ωB97M-V//ωB97X-D3(BJ) gives gaseous SF5CF2 (remark: not checked against measurements) an adiabatic ionization energy of 8.97 eV.
CCSD(T)//ωB97X-D3(BJ) predicts that gaseous P2H4 (name: diphosphane) (remark: not checked against measurements) has an adiabatic ionization energy of 8.81 eV.
ωB97M-V//ωB97X-D3(BJ) gives gaseous SiH3CH2SiHCH3 (remark: not checked against measurements) a first adiabatic ionization energy (cation relaxes to a rearranged structure) of 6.12 eV.
r2SCAN-D4//ωB97X-D3(BJ) gives gaseous InH3(OMe2) (name: (dimethyl ether)trihydridoindium) (remark: not checked against measurements; DFT may falsely share the charge between the ion's pieces) a first adiabatic ionization energy (cation relaxes to a rearranged structure) of 8.37 eV.
CCSD(T)//ωB97X-D3(BJ) predicts that gaseous CF3CH2CHF2 (name: 1,1,1,3,3-pentafluoropropane) (remark: the ion is at best metastable) has an adiabatic ionization energy of 12.18 eV.
ωB97M-V//ωB97X-D3(BJ) predicts that gaseous GeH(GeH3) (name: (germyl)hydridogermanium) (remark: not checked against measurements) has an adiabatic ionization energy of 8.15 eV, a vertical electron affinity of 1.41 eV, an electron affinity (adiabatic) of 1.55 eV and an anion VDE of 1.61 eV.
ωB97M-V//ωB97X-D3(BJ) predicts that gaseous (CH3)2CHNHNNC(CH3)2 (remark: not checked against measurements) has an adiabatic ionization energy of 6.03 eV.
r2SCAN-D4//ωB97X-D3(BJ) gives gaseous RhOCl2 (name: dichlorooxorhodium) (remark: not checked against measurements; a ground state's spin is unsure) an adiabatic ionization energy of 10.02 eV.
CCSD(T)//ωB97X-D3(BJ) predicts that gaseous Os(OH)2 (name: dihydroxoosmium) (remark: not checked against measurements; a ground state's spin is unsure) has an adiabatic ionization energy of 8.06 eV.
ωB97M-V//ωB97X-D3(BJ) gives gaseous CF3CHI (remark: not checked against measurements) an adiabatic ionization energy of 8.88 eV.
B2GP-PLYP-D3(BJ)//ωB97X-D3(BJ) predicts that gaseous MoS (name: molybdenum monosulfide) (remark: not checked against measurements; spin-contaminated) has an adiabatic ionization energy of 7.32 eV and an anion VDE of 1.67 eV.
r2SCAN-D4//ωB97X-D3(BJ) gives gaseous Zn(NiPr2) (name: (diisopropylamido)zinc) (remark: not checked against measurements; a ground state's spin is unsure; the ion is at best metastable) an adiabatic ionization energy of 6.81 eV.
PBE0-D3(BJ)//ωB97X-D3(BJ) gives gaseous Co2(CO)8 (name: dicobalt octacarbonyl) (remark: not checked against measurements; the double hybrid and the other functionals disagree) a first adiabatic ionization energy (cation relaxes to a rearranged structure) of 7.33 eV, a vertical electron affinity of 1.44 eV and an adiabatic electron affinity (AEA) for forming the rearranged anion of 2.19 eV.
B2GP-PLYP-D3(BJ)//ωB97X-D3(BJ) predicts that gaseous RuF2Cl (name: chlorodifluororuthenium) (remark: not checked against measurements; a ground state's spin is unsure) has an adiabatic ionization energy of 10.16 eV.
B2GP-PLYP-D3(BJ)//ωB97X-D3(BJ) predicts that gaseous CI3 (name: triiodomethyl radical) has an adiabatic ionization energy of 7.35 eV.
r2SCAN-D4//ωB97X-D3(BJ) gives gaseous CrF5 (name: chromium pentafluoride) (remark: not checked against measurements; a ground state's spin is unsure) an adiabatic ionisation energy (cation relaxes to weakly associated fragments) of 13.20 eV.
B2GP-PLYP-D3(BJ)//ωB97X-D3(BJ) predicts that gaseous GaBr3 (name: gallium tribromide) (remark: not checked against measurements) has an adiabatic ionization energy of 10.35 eV, a vertical electron affinity of 0.70 eV, an electron affinity (adiabatic) of 1.98 eV and an anion VDE of 3.11 eV.
CCSD(T)//ωB97X-D3(BJ) predicts that gaseous CHBr2 (name: dibromomethyl radical) has an adiabatic ionization energy of 8.08 eV.
B2GP-PLYP-D3(BJ)//ωB97X-D3(BJ) gives gaseous BBr3(SMe2) (name: tribromo(dimethyl sulfide)boron) (remark: not checked against measurements; DFT may falsely share the charge between the ion's pieces) an adiabatic ionisation energy (cation relaxes to weakly associated fragments) of 8.89 eV.
ωB97M-V//ωB97X-D3(BJ) gives gaseous ZrO (name: zirconium monoxide) (remark: a ground state's spin is unsure; spin-contaminated) an adiabatic ionization energy of 6.68 eV.
B2GP-PLYP-D3(BJ)//ωB97X-D3(BJ) predicts that gaseous GeF3Cl (name: chlorotrifluorogermane) (remark: not checked against measurements) has an adiabatic ionization energy of 12.63 eV, a vertical electron affinity of 0.21 eV, an electron affinity (adiabatic) of 1.63 eV and an anion VDE of 3.67 eV.
ωB97M-V//ωB97X-D3(BJ) predicts that gaseous MoCl4(AsH3) (name: (arsine)tetrachloromolybdenum) (remark: not checked against measurements) has an adiabatic ionization energy of 8.61 eV.
ωB97M-V//ωB97X-D3(BJ) predicts that gaseous (CH3)2NCH2C(CH3)OH (remark: not checked against measurements) has a first adiabatic ionization energy (cation relaxes to a rearranged structure) of 4.86 eV.
r2SCAN-D4//ωB97X-D3(BJ) predicts that gaseous FeCl2(CO)2 (name: dicarbonyldichloroiron) (remark: not checked against measurements; a ground state's spin is unsure) has an adiabatic ionization energy of 8.80 eV.
CCSD(T)//ωB97X-D3(BJ) gives gaseous MoH2Cl2 (name: dichlorodihydridomolybdenum) (remark: not checked against measurements; a ground state's spin is unsure) a first adiabatic ionization energy (cation relaxes to a rearranged structure) of 8.75 eV.
B2GP-PLYP-D3(BJ)//ωB97X-D3(BJ) predicts that gaseous O2 (name: oxygen) has an adiabatic ionization energy of 12.18 eV and an electron affinity (adiabatic) of 0.33 eV.
ωB97M-V//ωB97X-D3(BJ) predicts that gaseous GeCl2(NEt2) (name: dichloro(diethylamido)germanium) (remark: not checked against measurements; the ion is at best metastable) has an adiabatic ionization energy of 7.22 eV.
B2GP-PLYP-D3(BJ)//ωB97X-D3(BJ) predicts that gaseous IrI3 (name: iridium triiodide) (remark: not checked against measurements; a ground state's spin is unsure) has an adiabatic ionization energy of 7.95 eV and an electron affinity (adiabatic) of 3.35 eV.
ωB97M-V//ωB97X-D3(BJ) predicts that gaseous TeCl(NEtMe) (name: chloro(ethylmethylamido)tellurium) (remark: not checked against measurements; the ion is at best metastable) has an adiabatic ionization energy of 7.76 eV.
r2SCAN-D4//ωB97X-D3(BJ) gives gaseous Htriaz (name: 1,3-diisopropyltriazene) (remark: not checked against measurements; the ion is at best metastable) a first adiabatic ionization energy (cation relaxes to a rearranged structure) of 7.06 eV.
PBE0-D3(BJ)//ωB97X-D3(BJ) gives gaseous Mo(CO)(N2) (name: carbonyl(dinitrogen)molybdenum) (remark: not checked against measurements; a ground state's spin is unsure) an adiabatic ionization energy of 6.50 eV, a vertical electron affinity of 0.99 eV, an electron affinity (adiabatic) of 1.24 eV and an anion VDE of 1.39 eV.
CCSD(T)//ωB97X-D3(BJ) gives gaseous SeH(CF3) (name: hydrido(trifluoromethyl)selenium) (remark: not checked against measurements) an adiabatic ionization energy of 10.03 eV, an electron affinity (adiabatic) of 0.15 eV and an anion VDE of 1.88 eV.